Formula & System & Method & Remark & log10(k_des/s⁻¹) at 200 °C & log10(k_des/s⁻¹) at 300 °C & log10(k_des/s⁻¹) at 400 °C \\
\hline
CH3CH(CH3)OH/Mo(110) & - & detailed balance with unit sticking on r2SCAN+rVV10//rev-vdW-DF2 & the same calculation in rev-vdW-DF2 missed its lab check on binding energies & 4.8 & 6.8 & 8.2 \\
NH3 adsorbed on Si-terminated tetragonal MoSi2(112) & - & detailed balance with unit sticking on optB88-vdW//rev-vdW-DF2 & the same calculation in rev-vdW-DF2 missed its lab check on binding energies & 6.8 & 8.2 & 9.2 \\
Hdmpd adsorbed on Ru(0001) & Hdmpd: 2,4-dimethyl-1,3-pentadiene & detailed balance with unit sticking on rev-vdW-DF2 & this method missed its lab check on binding energies & -8.0 & -3.2 & 0.1 \\